Calculated properties

We ran r2SCAN meta-GGA on NaSrNbVO₆ [#98] and found that its signed distance to the hull of all other phases (positive above) is 43 meV atom⁻¹ and its DOS at the Fermi level is 0.10 per eV per atom.
When GdNi₃O₆ [#14] is calculated with r²SCAN+U, the signed distance to the hull of all other phases (positive above) is 92 meV atom⁻¹.
When Zn₂Ti₂O₅ [#36] is calculated with r²SCAN+U, the signed distance to the hull of all other phases (positive above) is 50 meV atom⁻¹.
When CuMgCdInSe₄ [#82] is calculated with r²SCAN+rVV10, the signed distance to the hull of all other phases (positive above) is 19 meV atom⁻¹.
We ran r2SCAN meta-GGA on Mg₃NbO₅ [#1] and found that its signed distance to the hull of all other phases (positive above) is 52 meV atom⁻¹ and its cohesion energy is 5.75 eV atom⁻¹.
We ran r2SCAN meta-GGA on Ru3Ge2 [P21/m] and found that its signed distance to the hull of all other phases (positive above) is 79 meV atom⁻¹ and its cohesion energy is 5.47 eV atom⁻¹.
When Cu₃AsP [#164] is calculated with r²SCAN+rVV10, the signed distance to the hull of all other phases (positive above) is 33 meV atom⁻¹ and the DOS at the Fermi level is 0.43 per eV per atom.
We ran r2SCAN meta-GGA on Ca₂La₄Ni₃N₆ [#71] and found that its signed distance to the hull of all other phases (positive above) is 43 meV atom⁻¹.
We ran r2SCAN meta-GGA on FeRuO₄ [#109] and found that its signed distance to the hull of all other phases (positive above) is -7 meV atom⁻¹.
When MoCu₃ [#2] is calculated with r2SCAN meta-GGA, the signed distance to the hull of all other phases (positive above) is 52 meV atom⁻¹, the cohesion energy is 4.28 eV atom⁻¹ and the DOS at the Fermi level is 0.38 per eV per atom.
We ran r2SCAN meta-GGA on Cu₂PtRuO₅ [#2] and found that its signed distance to the hull of all other phases (positive above) is 44 meV atom⁻¹ and its DOS at the Fermi level is 0.15 per eV per atom.
We ran r2SCAN meta-GGA on Ti₂Mn₂FeSn [#164] and found that its signed distance to the hull of all other phases (positive above) is 62 meV atom⁻¹ and its DOS at the Fermi level is 0.92 per eV per atom.